Computed values

We ran r2SCAN on tetragonal Ir2CuGa2 (P4/mbm, #127) and found that its electrons per atom (filled shells, Ir 5d) is 8.1, its band centre from the Fermi level (filled shells, Ir 5d) is -2.89 eV, its electrons per atom (filled shells, Cu 3d) is 9.7, its band centre from the Fermi level (filled shells, Cu 3d) is -2.25 eV, its electrons per atom (filled shells, Ga 4s) is 1.1 and its band centre from the Fermi level (filled shells, Ga 4s) is -7.53 eV.